Computed values

bare (0001) surface of α-Al2O3, surface Al atom (bonded to 3 O, and to N of the adsorbate; 0.5 Å above the adsorbate-free surface's top heavy atom) beside the adsorbed product of the step Hf(NEtMe)4 → Hf(NEtMe)3* + NEtMe*, surface coverage 0.73 nm⁻² by r²SCAN+rVV10 (remark: the product may have lower forms) -> shortest bond length Al-O 1.76 Å, longest bond length Al-O 1.78 Å, bond length Al-N (to the adsorbate) 1.82 Å